| compound | method | calculated band gap E_g of In0.875Ga0.125As [eV] |
|---|---|---|
| Hg0.5Cd0.5Se0.6875Te0.3125/InGaAs (87.5% In) heterojunction grown on InAs0.9375Sb0.0625(110) | HSE06 + spin-orbit coupling | 0.165 |